crystal	symmetry	case	method	remark	result	experiment
NiPbO3	R-3	-	MACE-MPA-0 (machine-learned potential)	without LO-TO splitting	ω_max(Γ) 525 cm^-1	-
YRu2AsSi	I4mm	-	MACE-MPA-0 (machine-learned potential)	-	formation enthalpy -0.8 eV/atom	-
YSH	P63/mmc	(11-20) in-plane biaxial strain of +2%	DFT-PBEsol	-	mean atomic volume 15 A^3/atom	-
Mg2Cu3Sb	R-3m	-	r²SCAN+D3(BJ)-ATM	-	formation enthalpy -0.1 eV/atom	-
ScBi2O4Br	P4/mmm	-	rev-vdW-DF2	-	mean atomic volume 16 A^3/atom	-
Li4AgCl5	R-3m	-	r²SCAN+D3(BJ)-ATM	-	formation enthalpy -1.8 eV/atom	-
CrAl2	P6/mmm	-	DFT-r2SCAN	-	mean atomic volume 14 A^3/atom	-
Ag3Co3SeS5	Cm	-	DFT-PBEsol	-	formation enthalpy -0.3 eV/atom	-
CsH2N	P1	-	DFT (LDA)	-	computed smallest direct gap 1.727 eV	-
full-Heusler Co2FeSn	-	-	DFT-r2SCAN	-	softest optical mode frequency at q = 0 (negative if unstable) 181.1 cm^-1	-
Ba2MgB2O6	R-3m	-	DFT-r2SCAN	-	formation enthalpy -3.0 eV/atom	-
beta1-Cu3Al	-	-	MS2	doubtful: it includes the strain energy of another functional's geometry	formation enthalpy -0.2 eV/atom	Cu3Al (phase not stated): formation enthalpy = -16.8 kcal/mol, or -0.182 eV/atom (298 K)
L12 TaCo3	Pm-3m	(111) in-plane biaxial strain of +2.4%	DFT-HSE06	without LO-TO splitting	ω_max(Γ) 302 cm^-1	-
SrCu2	Fd-3m	-	PET-MAD-S 1.6 (machine-learned potential)	-	formation enthalpy 0.1 eV/atom	-
Na2TiTeO6	R3	(0001) in-plane biaxial strain of -1.6%	MACE-MPA-0 (machine-learned potential)	-	softest optical mode frequency at q = 0 (negative if unstable) 142.3 cm^-1	-
Li2CaZnSb2	P-4m2	-	DFT-HSE06	-	computed E_gap 1.2 eV	-
Mg2LaAg	F-43m	-	SevenNet-l3i5 (machine-learned potential)	-	longitudinal wave velocity of the polycrystalline aggregate 3.571 km s⁻¹; polycrystalline transverse sound velocity 1.677 km s⁻¹; Debye temperature ΘD from the average sound velocity 191.7 K	-
CrB-type YCo	-	-	DFT-r2SCAN	-	mean atomic volume 20 A^3/atom	-
HgPb2ICl3	Cm	-	MACE-MPA-0 (machine-learned potential)	doubtful: it relaxed to a cell whose proportions differ from the given one's by over 8%	bulk modulus 6 GPa	-
Lu2Zr2S7	Fd-3m	-	DFT-r2SCAN	-	computed smallest direct gap 0.798 eV	-
alpha-TiPt	-	-	DFT-PBEsol	-	DOS near EF (about ±0.2 eV) 0.991 states/eV per atom; mean Fermi speed 3.354 10⁵ m/s	-
MoZnAl2	I-4m2	-	optPBE-vdW	-	DOS near EF (about ±0.2 eV) 0.143 states/eV per atom	-
CuSnSb	Pmn21	-	MS-PBEl	doubtful: it includes the strain energy of another functional's geometry	formation enthalpy 0.0 eV/atom	-
FrCs2TaO4	I-42m	-	DFT-r2SCAN	-	mean atomic volume 26 A^3/atom	-